Simulation summary

Crystal	Symmetry	Theory	Result
ZrAlSb	P4/nmm, No. 129	r2SCAN+rVV10	theoretical bandgap energy 0.00 eV
CoNiIr$_2$	I$\bar{4}$m2, No. 119	r2SCAN meta-GGA	average volume per atom 12.5 A^3/atom